First-principles data

The 96 O atoms in melt-quenched amorphous InGaZnO<sub>4</sub> (quench rate 3 K/ps) (undefected host, quenched structure no. 5) was studied in r²SCAN (remark: not checked against measurements; a learned potential made the glass), where its mean initial-state O 1s binding-energy shift (of the 7 bonded to 2 Ga and 1 Zn, relative to the mean of all) equals -0.10 eV, its mean initial-state O 1s binding-energy shift (of the 3 bonded to 2 Ga and 2 Zn, relative to the mean of all) equals 0.21 eV, its mean initial-state O 1s binding-energy shift (of the 3 bonded to 1 Ga and 2 Zn, relative to the mean of all) equals -0.11 eV, its mean initial-state O 1s binding-energy shift (of the 4 bonded to 2 In and 1 Ga, relative to the mean of all) equals -0.17 eV, its mean initial-state O 1s binding-energy shift (of the 10 bonded to 2 In, 1 Ga and 1 Zn, relative to the mean of all) equals -0.02 eV and its mean initial-state O 1s binding-energy shift (of the 3 bonded to 2 In and 1 Zn, relative to the mean of all) equals -0.62 eV.